First-principles data

Crystal; Space group; Functional; Result
ZnPd5Se; P4/mmm, tetragonal; r²SCAN; "elastic stiffness constant C11 207 GPa; elastic stiffness constant C12 122 GPa; elastic stiffness constant C13 130 GPa; elastic stiffness constant C33 189 GPa; elastic stiffness constant C44 64.9 GPa; elastic stiffness constant C66 69.4 GPa"
GaWHf; Pmmn, orthorhombic; r²SCAN; "elastic stiffness constant C44 87.3 GPa; elastic stiffness constant C55 89.0 GPa; elastic stiffness constant C66 183 GPa"
Co3Fe5; Pmmm, orthorhombic; r²SCAN; "elastic stiffness constant C11 320 GPa; elastic stiffness constant C12 147 GPa; elastic stiffness constant C13 150 GPa; elastic stiffness constant C22 376 GPa; elastic stiffness constant C23 81.8 GPa; elastic stiffness constant C33 351 GPa"
N4H16P2O7; C2/c, monoclinic; r²SCAN+rVV10; elastic stiffness constant C46 -2.1 GPa
CdYbNa2Sb2; Pmc2_1, orthorhombic; r²SCAN+rVV10; "elastic stiffness constant C44 19.7 GPa; elastic stiffness constant C55 24.4 GPa; elastic stiffness constant C66 11.3 GPa"
strontium carbonate; P2_1/m, monoclinic; r²SCAN; elastic stiffness constant C46 6.4 GPa
Zn2Au4MgY; R-3m, rhombohedral; r²SCAN; "elastic stiffness constant C11 167 GPa; elastic stiffness constant C12 80.7 GPa; elastic stiffness constant C13 77.8 GPa; elastic stiffness constant C33 102 GPa; elastic stiffness constant C44 29.6 GPa; elastic stiffness constant C14 -19.1 GPa"
Cu2Ti; Cmcm, orthorhombic; r²SCAN; "elastic stiffness constant C44 20.6 GPa; elastic stiffness constant C55 64.0 GPa; elastic stiffness constant C66 66.6 GPa"
ZrPt2Si; Cmcm, orthorhombic; r²SCAN; "elastic stiffness constant C11 321 GPa; elastic stiffness constant C12 153 GPa; elastic stiffness constant C13 166 GPa; elastic stiffness constant C22 331 GPa; elastic stiffness constant C23 126 GPa; elastic stiffness constant C33 410 GPa"
Cs2B12I12; R-3, rhombohedral; r²SCAN+rVV10; elastic stiffness constant C15 -1.2 GPa
Al4Pd4La3; Immm, orthorhombic; r²SCAN; "elastic stiffness constant C44 22.1 GPa; elastic stiffness constant C55 11.3 GPa; elastic stiffness constant C66 62.7 GPa"
CsDyMo2O8; P2/c; r²SCAN; elastic stiffness constant C46 4.1 GPa